First-principles data

compound	symmetry	method	NN Rh–Ga separation [Å]	NN Sr–Ga separation [Å]
Ga$_{3}$RhSr	No. 194	r2SCAN	2.51	3.19